Calculated properties

When interstitial O (charge 0; 1.8 Å into the amorphous HfO2 from the interface; nearest its centre are O at 0.0 Å, Hf at 2.1 Å and Hf at 2.2 Å) in a stack of bilayer of a-HfO2 on top of a-SiO2 is calculated with PBEsol on HSE06 geometries (remark: atoms' shifts narrowly missed their lab check; one small model of the interface; includes a wider rearrangement of the stack; atoms move off their sites), the initial-state O 1s binding energy shift due to the defect, for a single atom 2.7 Å from the defect centre is 0.12 eV, the initial-state O 1s binding energy shift due to the defect, for a single atom 2.8 Å from the defect centre is 0.43 eV, the initial-state O 1s binding energy shift due to the defect, for a single atom 2.9 Å from the defect centre is 0.09 eV, the initial-state O 1s binding energy shift due to the defect, for a single atom 3.0 Å from the defect centre is 0.10 eV, the initial-state O 1s BE shift due to the defect for the atom with the 3rd highest of 3 distinct values 3.1 Å from its center is 0.15 eV and the defect-induced O 1s BE shift without final-state effects (one atom 3.1 Å from the defect center, 2nd highest signed value of the 3 site types there) is 0.35 eV.

We ran PBEsol on HSE06 geometries on interstitial O (charge -2; 1.8 Å into the amorphous InGaZnO4 from the interface; nearest its centre are O at 0.0 Å, Zn at 1.9 Å and Ga at 1.9 Å) in a stack of amorphous SiO2 on amorphous InGaZnO4 (remark: atoms' shifts narrowly missed their lab check; one small model of the interface; includes a wider rearrangement of the stack) and found that its initial-state O 1s binding energy shift due to the defect, for a single atom 2.9 Å from the defect centre is -0.49 eV, its defect-induced initial-state O 1s binding-energy shift for one atom 3.1 Å from the defect center (lower-valued of 2 site types at that distance) is -0.33 eV, its initial-state contribution to the defect-induced O 1s binding-energy shift ΔE_B of an individual atom 3.1 Å from the defect center (algebraically higher of 2 distinct shifts at that distance) is 1.16 eV, its defect-induced initial-state O 1s binding-energy shift for one atom 3.3 Å from the defect center (lower-valued of 2 site types at that distance) is -0.44 eV, its initial-state contribution to the defect-induced O 1s binding-energy shift ΔE_B of an individual atom 3.3 Å from the defect center (algebraically higher of 2 distinct shifts at that distance) is -0.28 eV and its initial-state In 3d binding energy shift due to the defect, for a single atom 3.3 Å from the defect centre is -0.06 eV.

When a Si dangling bond (backed by two Si and one Ge) with added Cl (charge 0; 0.5 Å into the amorphous SiO2 from the Si0.75Ge0.25/SiO2 interface at the channel's upper face; nearest its centre are Cl at 1.0 Å, Si at 1.0 Å and Si at 2.9 Å) in a stack of HfO2/SiO2 on (001) Si0.75Ge0.25 coherently strained to silicon is calculated with PBEsol on HSE06 geometries (remark: atoms' shifts narrowly missed their lab check; one small model of the interface; the alloy is an ordered stand-in), the defect-induced O 1s core-level binding energy shift (initial-state approximation, mean of 3 atoms at 4.1 Å from the defect centre) is -0.04 eV, the initial-state O 1s binding energy shift due to the defect, for a single atom 4.2 Å from the defect centre is -0.04 eV, the defect-induced Ge 2p core-level binding energy shift (initial-state approximation, mean of 2 atoms at 4.4 Å from the defect centre) is 0.03 eV, the initial-state O 1s binding energy shift due to the defect, for a single atom 4.4 Å from the defect centre is -0.03 eV, the defect-induced Si 2p core-level binding energy shift (initial-state approximation, mean of 3 atoms at 4.4 Å from the defect centre) is 0.00 eV and the initial-state Si 2p binding energy shift due to the defect, for a single atom 4.8 Å from the defect centre is -0.04 eV.

We ran PBEsol on HSE06 geometries on a Si dangling bond (backed by two Si and one O) with P in place of the Si (charge -2; 0.5 Å into the Si from the interface; nearest its centre are P at 0.0 Å, Si at 2.2 Å and Si at 2.2 Å) in a stack of (001)Si/Al2O3 structure (remark: atoms' shifts narrowly missed their lab check; one small model of the interface; includes a wider rearrangement of the stack; the defect has rebonded away from its first site) and found that its initial-state contribution to the defect-induced O 1s binding-energy shift ΔE_B of an individual atom 3.6 Å from the defect center (algebraically higher of 2 distinct shifts at that distance) is -0.50 eV, its initial-state Si 2p binding energy shift due to the defect, for a single atom 3.7 Å from the defect centre is -0.32 eV, its initial-state Si 2p binding energy shift due to the defect, for a single atom 3.8 Å from the defect centre is -0.46 eV, its initial-state Al 2p binding energy shift due to the defect, for a single atom 3.8 Å from the defect centre is -0.17 eV, its defect-induced initial-state O 1s binding-energy shift for one atom 3.9 Å from the defect center (lower-valued of 2 site types at that distance) is -0.41 eV and its initial-state contribution to the defect-induced O 1s binding-energy shift ΔE_B of an individual atom 3.9 Å from the defect center (algebraically higher of 2 distinct shifts at that distance) is -0.28 eV.

We ran PBEsol on HSE06 geometries on a regular C-C bond with added NH (charge 0; 0.1 Å into the 4H-SiC from the interface at the Si face (0001) of 4H-SiC; nearest its centre are N at 0.9 Å, C at 0.9 Å and H at 1.2 Å) in a stack of SiO2/4H-SiC (polar faces, model 4) (remark: atoms' shifts narrowly missed their lab check; one small model of the interface; a bond of the stack has broken; the named bond stays whole, and another breaks) and found that its initial-state O 1s binding energy shift due to the defect, for a single atom 3.5 Å from the defect centre is -0.15 eV, its initial-state Si 2p binding energy shift due to the defect, for a single atom 3.6 Å from the defect centre is 0.05 eV, its initial-state Si 2p binding energy shift due to the defect, for a single atom 3.7 Å from the defect centre is 0.01 eV, its initial-state Si 2p binding energy shift due to the defect, for a single atom 3.8 Å from the defect centre is -0.03 eV, its initial-state O 1s binding energy shift due to the defect, for a single atom 3.8 Å from the defect centre is 0.12 eV and its initial-state C 1s binding energy shift due to the defect, for a single atom 3.8 Å from the defect centre is -0.01 eV.

We ran PBEsol on HSE06 geometries on interstitial H (charge +1; 0.6 Å into the amorphous HfO2 from the interface; nearest its centre are H at 0.0 Å, O at 1.0 Å and O at 1.6 Å) in a stack of bilayer of a-HfO2 on top of a-Al2O3 (remark: atoms' shifts narrowly missed their lab check; one small model of the interface; includes a wider rearrangement of the stack) and found that its initial-state O 1s binding energy shift due to the defect, for a single atom 1.0 Å from the defect centre is 1.10 eV, its initial-state O 1s binding energy shift due to the defect, for a single atom 1.6 Å from the defect centre is 0.00 eV, its initial-state Al 2p binding energy shift due to the defect, for a single atom 2.4 Å from the defect centre is 0.36 eV, its initial-state Hf 4f binding energy shift due to the defect, for a single atom 2.6 Å from the defect centre is 0.33 eV, its initial-state O 1s binding energy shift due to the defect, for a single atom 2.6 Å from the defect centre is 0.24 eV and its initial-state Hf 4f binding energy shift due to the defect, for a single atom 2.8 Å from the defect centre is -0.11 eV.

When a Si dangling bond (backed by one Ge, one O and one Si) with P in place of the Si (charge 0; 0.5 Å into the Si0.5Ge0.5 from the Si0.5Ge0.5/SiO2 interface at the channel's upper face; nearest its centre are P at 0.0 Å, O at 1.7 Å and Si at 2.3 Å) in a stack of HfO2/SiO2 on (001) Si0.5Ge0.5 coherently strained to silicon is calculated with PBEsol on HSE06 geometries (remark: atoms' shifts narrowly missed their lab check; one small model of the interface; the alloy is an ordered stand-in), the initial-state O 1s binding energy shift due to the defect, for a single atom 1.7 Å from the defect centre is 0.33 eV, the initial-state Si 2p binding energy shift due to the defect, for a single atom 2.3 Å from the defect centre is 0.26 eV, the initial-state Ge 2p binding energy shift due to the defect, for a single atom 2.3 Å from the defect centre is 0.18 eV, the initial-state O 1s binding energy shift due to the defect, for a single atom 3.0 Å from the defect centre is -0.05 eV, the initial-state Si 2p binding energy shift due to the defect, for a single atom 3.2 Å from the defect centre is 0.06 eV and the initial-state O 1s binding energy shift due to the defect, for a single atom 3.4 Å from the defect centre is -0.05 eV.

We ran PBEsol on HSE06 geometries on an O vacancy with added F (charge +1; 0.3 Å into the amorphous Al2O3 from the interface; nearest its centre are F at 0.0 Å, Al at 1.8 Å and Zn at 2.1 Å) in a stack of bilayer of a-Al2O3 on top of a-InGaZn4O7 (remark: atoms' shifts narrowly missed their lab check; one small model of the interface) and found that its defect-induced initial-state O 1s binding-energy shift for one atom 2.9 Å from the defect center (lower-valued of 2 site types at that distance) is 0.15 eV, its initial-state contribution to the defect-induced O 1s binding-energy shift ΔE_B of an individual atom 2.9 Å from the defect center (algebraically higher of 2 distinct shifts at that distance) is 0.28 eV, its initial-state Ga 2p binding energy shift due to the defect, for a single atom 2.9 Å from the defect centre is 0.46 eV, its defect-induced initial-state O 1s binding-energy shift for one atom 3.0 Å from the defect center (lower-valued of 2 site types at that distance) is 0.37 eV, its initial-state contribution to the defect-induced O 1s binding-energy shift ΔE_B of an individual atom 3.0 Å from the defect center (algebraically higher of 2 distinct shifts at that distance) is 0.72 eV and its defect-induced O 1s core-level binding energy shift (initial-state approximation, mean of 2 atoms at 3.3 Å from the defect centre) is 0.23 eV.

We ran PBEsol on HSE06 geometries on an O vacancy with added 2 H (charge +4; 0.3 Å into the amorphous In3GaZn2O8 from the interface; nearest its centre are O at 1.1 Å, Zn at 1.3 Å and H at 2.4 Å) in a stack of bilayer of a-HfO2 on top of a-In3GaZn2O8 (remark: atoms' shifts narrowly missed their lab check; one small model of the interface; includes a wider rearrangement of the stack; the passivant doesn't stay bonded at the defect) and found that its initial-state O 1s binding energy shift due to the defect, for a single atom 4.0 Å from the defect centre is 0.94 eV, its initial-state Zn 2p binding energy shift due to the defect, for a single atom 4.0 Å from the defect centre is 0.79 eV, its initial-state O 1s binding energy shift due to the defect, for a single atom 4.3 Å from the defect centre is 0.43 eV, its initial-state In 3d binding energy shift due to the defect, for a single atom 4.4 Å from the defect centre is 0.63 eV, its initial-state O 1s binding energy shift due to the defect, for a single atom 4.4 Å from the defect centre is 0.57 eV and its initial-state Zn 2p binding energy shift due to the defect, for a single atom 4.6 Å from the defect centre is 0.45 eV.

We ran PBEsol on HSE06 geometries on an O vacancy (charge 0; 2.7 Å into the amorphous InGaZn4O7 from the interface; nearest its centre are Ga at 1.5 Å, Zn at 1.7 Å and Zn at 2.0 Å) in a stack of amorphous HfO2 on amorphous InGaZn4O7 (remark: atoms' shifts narrowly missed their lab check; one small model of the interface) and found that its initial-state contribution to the defect-induced O 1s binding-energy shift ΔE_B of an individual atom 3.3 Å from the defect center (algebraically higher of 2 distinct shifts at that distance) is -0.01 eV, its initial-state Zn 2p binding energy shift due to the defect, for a single atom 3.3 Å from the defect centre is 0.01 eV, its initial-state Zn 2p binding energy shift due to the defect, for a single atom 3.6 Å from the defect centre is -0.05 eV and its initial-state O 1s binding energy shift due to the defect, for a single atom 3.7 Å from the defect centre is -0.01 eV.

We ran PBEsol on HSE06+D3(BJ) geometries on an O dangling bond (backed by three Hf) (charge +1; 1.5 Å into the amorphous HfO2 from the interface; nearest its centre are O at 0.0 Å, O at 1.5 Å and Hf at 2.2 Å) in a stack of amorphous HfO2 on single-layer WS2 (remark: atoms' shifts narrowly missed their lab check; one small model of the interface; the defect has rebonded away from its first site) and found that its initial-state O 1s binding energy shift due to the defect, for a single atom 0.0 Å from the defect centre is 2.08 eV, its initial-state O 1s binding energy shift due to the defect, for a single atom 1.5 Å from the defect centre is 3.23 eV, its initial-state Hf 4f binding energy shift due to the defect, for a single atom 2.2 Å from the defect centre is 0.19 eV, its initial-state Hf 4f binding energy shift due to the defect, for a single atom 2.3 Å from the defect centre is 0.11 eV, its initial-state O 1s binding energy shift due to the defect, for a single atom 2.7 Å from the defect centre is 0.22 eV and its defect-induced initial-state O 1s binding-energy shift for one atom 2.9 Å from the defect center (lower-valued of 2 site types at that distance) is 0.16 eV.

We ran PBEsol on HSE06 geometries on a regular Si-Si bond with added 2 H (charge +2; 0.6 Å into the Si from the interface; nearest its centre are H at 0.7 Å, Si at 1.3 Å and O at 2.2 Å) in a stack of (001)Si/Si4O5N2 structure (remark: atoms' shifts narrowly missed their lab check; one small model of the interface) and found that its initial-state O 1s binding energy shift due to the defect, for a single atom 5.3 Å from the defect centre is 0.81 eV and its initial-state Si 2p binding energy shift due to the defect, for a single atom 5.7 Å from the defect centre is 1.21 eV.